butanal adsorbed on TiN(111), with a full layer of O in the places of the next N, molecular adsorption, coverage 1.08 nm⁻² by rev-vdW-DF2 (remark: an idealized termination; a bond of the surface opens) => shortest bond length between an O atom of the adsorbate and an Ti atom of the surface 1.96 angstrom